Compound; Space group; Case; Method; ΔE relative to the Fm3̄m configuration [meV atom⁻¹]
LuLiCs₂I₆; P4/mmm; P4/mmm configuration, 67% heteroatomic pairs; HSE06; 28.32